{"compound": "TiN(111)/m-HfO2(001)/TiN(111) stack", "system": "O atom (bonded to 3 Hf at 1.99 to 2.11 Å; 3.3 Å into the monoclinic HfO2(001) from the electrode's outer plane) in a stack", "method": "PBEsol ΔSCF on r²SCAN geometries", "remark": "atoms' shifts narrowly missed their lab check; one small model of the interface; the shift's zero is unsure by a few tenths of an eV", "O 1s binding energy shift relative to the average in monoclinic HfO2(001) at 3 to 5.5 Å from the metal [eV]": -0.19, "initial-state contribution to the O 1s core-level shift relative to the mean line position 3 to 5.5 Å from the metal in monoclinic HfO2(001) [eV]": -0.21, "final-state contribution to the O 1s core-level shift relative to the mean line 3 to 5.5 Å from the metal in monoclinic HfO2(001) [eV]": 0.02}
{"compound": "amorphous ternary oxide containing indium and gallium in a mole ratio of 1 to 2", "system": "O atom (neighbours Ga at 1.80 Å (which has 5 O), Ga at 1.89 Å (6 O), In at 2.14 Å (6 O)), quenched sample no. 2, free of defects", "method": "LAK ΔSCF on r²SCAN geometries", "remark": "not checked against measurements; a learned potential made the glass", "O 1s core-level shift (CLS) from the mean O binding energy in the pristine film [eV]": -0.51}
{"compound": "low-density a-InGaZnO4 (ρ = 5.53 g/cm³)", "system": "O atom (of a hydroxyl; neighbours Zn at 2.05 Å (which has 5 O), In at 2.22 Å (6 O), In at 2.25 Å (6 O); H at 0.967 Å; 0.97 Å from the defect) at interstitial H (charge +1; as a hydroxyl; nearest metals Zn at 2.6 Å, In at 2.7 Å, In at 2.8 Å, Ga at 3.2 Å and Ga at 3.2 Å)", "method": "LAK ΔSCF on r²SCAN geometries", "remark": "a learned potential made the glass; includes a lasting rearrangement of the glass; without the cell's charged background, about 0.2 eV higher per unit of positive charge", "O 1s core-level shift (CLS) from the mean O binding energy in the pristine film [eV]": 1.50}
{"compound": "amorphous InGa3Zn2O8 capped with amorphous Al2O3", "system": "O atom (bonded to 3 Ga at 1.83 to 1.93 Å; 6.1 Å into the amorphous InGa3Zn2O8 from the interface) in a stack", "method": "HSE06 ΔSCF", "remark": "atoms' shifts narrowly missed their lab check; one small model of the interface", "O 1s binding energy shift relative to the average inside the amorphous InGa3Zn2O8 [eV]": 0.52}
{"compound": "amorphous indium gallium zinc oxide with an atomic ratio of In:Ga:Zn = 1:1:2", "system": "O atom (neighbours Ga at 1.82 Å (which has 4 O), Zn at 1.92 Å (4 O), Zn at 1.95 Å (3 O); 3.47 Å from the defect) at an O vacancy (charge 0; the missing O was bonded to 2 In and 2 Zn; nearest metals Zn at 1.7 Å, In at 2.2 Å, In at 2.6 Å, Zn at 3.0 Å and Ga at 3.1 Å)", "method": "HSE06 ΔSCF on r²SCAN geometries", "remark": "not checked against measurements; a learned potential made the glass", "O 1s core-level shift (CLS) from the mean O binding energy in the pristine film [eV]": -0.65}
{"compound": "amorphous In-Ga-Zn oxide (In:Ga:Zn = 1:3:2)", "system": "O atom (of a hydroxyl; neighbours Ga at 1.92 Å (which has 5 O), In at 2.18 Å (5 O); H at 0.980 Å; 0.98 Å from the defect) at interstitial H (charge +1; as a hydroxyl; nearest metals Ga at 2.5 Å, In at 2.6 Å, Zn at 2.7 Å, Ga at 2.9 Å and Ga at 3.3 Å)", "method": "HSE06 ΔSCF on r²SCAN geometries", "remark": "a learned potential made the glass; without the cell's charged background, about 0.2 eV higher per unit of positive charge", "O 1s core-level shift (CLS) from the mean O binding energy in the pristine film [eV]": 1.28}
{"compound": "amorphous Ga2O3", "system": "O atom (of those within 4 Å) whose 1s level changes most at an O vacancy holding one H (charge -1; with two electrons trapped on metals)", "method": "LAK ΔSCF on r²SCAN geometries", "remark": "not checked against measurements; a learned potential made the glass; without the cell's charged background, about 0.2 eV higher per unit of positive charge; some sites include a lasting rearrangement of the glass; most sites are probably less stable than at charge +1", "site-averaged O 1s CLS (12 sites, site BE minus mean O BE in the defect-free film) [eV]": -0.40, "O 1s core-level binding energy shift relative to the O average in the defect-free film (minimum over 12 sites) [eV]": -1.11, "O 1s BE shift vs. the defect-free film's O mean (highest of 12 sites) [eV]": 0.54}
{"compound": "Ru(0001) (clean surface)", "system": "O atom (bonded to C, and to Ru of the surface) of intact adsorbed EtCOOH, θ = 0.99 nm⁻²", "method": "RPBE ΔSCF on r²SCAN+rVV10 geometries", "remark": "not checked against measurements", "core-level O 1s binding-energy shift (relative to O bonded to C in gaseous EtCOOH, after adding the adsorbate-free surface's work function) [eV]": -0.92}
{"compound": "amorphous indium gallium zinc oxide with an atomic ratio of In:Ga:Zn = 2:1:1", "system": "O atom (of a hydroxyl; neighbours In at 2.16 Å (which has 5 O), In at 2.22 Å (6 O); H at 0.980 Å; 0.98 Å from the defect) at interstitial H (charge +1; as a hydroxyl; nearest metals Zn at 2.5 Å, In at 2.6 Å, In at 2.7 Å, In at 2.9 Å and In at 3.2 Å)", "method": "LAK ΔSCF on r²SCAN geometries", "remark": "a learned potential made the glass; without the cell's charged background, about 0.2 eV higher per unit of positive charge", "O 1s core-level shift (CLS) from the mean O binding energy in the pristine film [eV]": 1.85}
{"compound": "SiO2 on Si(111)", "system": "O atom (bonded to 2 Si at 1.59 to 1.60 Å with an angle of 167°; 3.0 Å from the defect's centre; 5.9 Å into the amorphous SiO2 from the interface) at interstitial H (charge +1; 5.1 Å into the amorphous SiO2 from the interface) in a stack", "method": "HSE06 ΔSCF", "remark": "atoms' shifts narrowly missed their lab check; one small model of the interface", "O 1s core-electron binding energy shift (ΔCEBE), zeroed at the interior average of the amorphous SiO2 film without the defect [eV]": 0.83}
{"compound": "monoclinic HfO2(001)/amorphous SiO2 stack", "system": "O atom (bonded to 1 Si at 1.57 Å and 1 Hf at 1.95 Å with an angle of 165°; 2.6 Å from the defect's centre; 0.7 Å into the amorphous SiO2 from the interface) at an O vacancy (charge -2; 1.8 Å into the monoclinic HfO2 from the interface) in a stack", "method": "r²SCAN ΔSCF on HSE06 geometries", "remark": "atoms' shifts narrowly missed their lab check; one small model of the interface", "XPS binding-energy shift of O 1s from the same atom's defect-free value [eV]": -0.59}
{"compound": "clean (001)-oriented C54 TiSi2 surface", "system": "O atom (bonded to Ru, and to Si and Ti of the surface; one of 2 alike) of intact adsorbed RuO4, θ = 0.64 nm⁻²", "method": "PBEsol ΔSCF on r²SCAN+rVV10 geometries", "remark": "not checked against measurements; the thin slab distorts; the surface is metastable, as it has a lower form; partly dissociated, with a bond stretched by over 18%; at best metastable, as a reacted form is lower; a bond of the surface opens", "ΔBE(O 1s) vs. O bonded to Ru in RuO4(g) (adsorbate-free surface work function Φ added) [eV]": -5.04}